{"compound": "elementary step cyclo[CCHCHCHCHCH]* + O* -> cyclo[CCCHCHCHCH]* + OH* on the Ru(0001) surface", "method": "r2SCAN+rVV10//rev-vdW-DF2", "remark": "the same calculation in rev-vdW-DF2 missed its lab check", "activation barrier from the separately adsorbed reactants [eV]": 1.90}
{"compound": "PdAl2", "space_group": "Fm-3m, no. 225", "method": "LAK", "remark": "not checked against measurements", "ballistic conductance per area (across the (001) plane) [×10¹⁵ S/m²]": 0.965, "ballistic conductance per area (across the (110) plane) [×10¹⁵ S/m²]": 0.925, "ballistic conductance per area (across the (111) plane) [×10¹⁵ S/m²]": 0.976, "ballistic conductance per area (mean over all planes) [×10¹⁵ S/m²]": 0.956}
{"compound": "hexagonal lanthanum sesquioxide", "space_group": "P-3m1, no. 164", "system": "Al_La center, in its lowest form at each charge", "method": "HSE06", "remark": "not checked against measurements", "lowest principal value of the elastic dipole (positive if it expands the crystal) (charge 0) [eV]": -9.4, "middle principal value of the elastic dipole (positive if it expands the crystal) (charge 0) [eV]": -9.4, "highest principal value of the elastic dipole (positive if it expands the crystal) (charge 0) [eV]": 2.4}
{"compound": "Cl in place of one Si atom in the top plane of the Ru/Si-terminated CsCl-type RuSi(110) surface", "system": "Cl relaxes off the site", "method": "rev-vdW-DF2", "remark": "this method missed its lab check on pure metals", "substitution energy (Cl taken from gaseous HCl minus ½ H2, Si returned to solid Si) [eV]": 0.65, "segregation energy (from the like site 4.2 Å deep, negative if this site is favored) [eV]": -4.00}